Calculations on CaLaAuGe [F-43m] with r2SCAN meta-GGA yield a density of states within about 0.4 eV of the Fermi energy of 0.263 states/eV per atom.
Calculations on rhombohedral Al₂HfSc₄(0001) surface [R-3m] (21.8 Å thin film) with PET-OMat-S (machine-learned potential) yield a surface energy σ of 1.09 J/m^2.